Crystal, Symmetry, Method, Result
ZrPtPd₂, P4/mmm, GGA-PBEsol, c44 114.4 GPa; ν_H 0.302; longitudinal wave speed c_L in a polycrystal 5.120 km s⁻¹; S-wave velocity of the polycrystalline material 2.725 km s⁻¹; elastic-constant Debye temperature T_D 361.8 K
Co2Ge2Si, P-3m1, MACE-MPA-0 (machine-learned potential), c44 64.54 GPa; ν_H 0.339; longitudinal wave speed c_L in a polycrystal 5.997 km s⁻¹; S-wave velocity of the polycrystalline material 2.962 km s⁻¹; elastic-constant Debye temperature T_D 420.4 K
AlMo₇, P4/mmm, PET-OMat-S (machine-learned potential), c44 77.24 GPa; ν_H 0.340; longitudinal wave speed c_L in a polycrystal 5.898 km s⁻¹; S-wave velocity of the polycrystalline material 2.904 km s⁻¹; elastic-constant Debye temperature T_D 388.1 K
Cd₂SnSiAs₄, I-42m, PET-MAD-S 1.6 (machine-learned potential), c44 39.02 GPa; ν_H 0.291; longitudinal wave speed c_L in a polycrystal 4.222 km s⁻¹; S-wave velocity of the polycrystalline material 2.293 km s⁻¹; elastic-constant Debye temperature T_D 256.6 K
Ba2SrMg, P4/mmm, PET-MAD-S 1.6 (machine-learned potential), c44 10.26 GPa; ν_H 0.210; longitudinal wave speed c_L in a polycrystal 2.530 km s⁻¹; S-wave velocity of the polycrystalline material 1.533 km s⁻¹; elastic-constant Debye temperature T_D 135.4 K
CsKHgO₂, I4mm, SevenNet-l3i5+D3(BJ) (machine-learned potential), c44 7.93 GPa; ν_H 0.327; longitudinal wave speed c_L in a polycrystal 2.702 km s⁻¹; S-wave velocity of the polycrystalline material 1.369 km s⁻¹; elastic-constant Debye temperature T_D 155.2 K
CdCo3Ge2, P6/mmm, MACE-MPA-0 (machine-learned potential), c44 60.63 GPa; ν_H 0.281; longitudinal wave speed c_L in a polycrystal 5.268 km s⁻¹; S-wave velocity of the polycrystalline material 2.908 km s⁻¹; elastic-constant Debye temperature T_D 392.0 K
RbZnAs, P63/mmc, GAM, c44 11.27 GPa; ν_H 0.207; longitudinal wave speed c_L in a polycrystal 3.507 km s⁻¹; S-wave velocity of the polycrystalline material 2.131 km s⁻¹; elastic-constant Debye temperature T_D 223.3 K
TaMoRu₃Ir₃, P-6m2, PET-OMAD-S (machine-learned potential), c44 143.9 GPa; ν_H 0.281; longitudinal wave speed c_L in a polycrystal 5.569 km s⁻¹; S-wave velocity of the polycrystalline material 3.074 km s⁻¹; elastic-constant Debye temperature T_D 421.1 K
CsNa₂Sb, R3m, MACE-MPA-0 (machine-learned potential), c44 3.39 GPa; ν_H 0.222
LaRu2In2C, P4/mmm, PET-OMAD-S (machine-learned potential), c44 74.24 GPa; ν_H 0.261; longitudinal wave speed c_L in a polycrystal 5.159 km s⁻¹; S-wave velocity of the polycrystalline material 2.934 km s⁻¹; elastic-constant Debye temperature T_D 371.4 K
NaAgS, F-43m, PBEsol+D3(BJ), c44 27.55 GPa; ν_H 0.310; longitudinal wave speed c_L in a polycrystal 4.533 km s⁻¹; S-wave velocity of the polycrystalline material 2.377 km s⁻¹; elastic-constant Debye temperature T_D 296.0 K